We ran DFT-PBE on alpha-silicon nitride ((0001) in-plane biaxial strain of -1%) and found that its a-axis lattice constant is 7.731 Å, its c-axis lattice parameter is 5.692 Å, its crystallographic density D_x is 3.163 g/cm³, its mean nearest-neighbour distance is 1.733 Å, its shortest N–neighbor distance in the first coordination shell is 1.728 Å and its distance from N to its farthest first-shell neighbor is 1.756 Å. Experimentally, unstrained Si3N4 (α, P31c) has a = 7.75, c = 5.618 Å and a density of 3.18 g/cm³ (ceramic, sintered).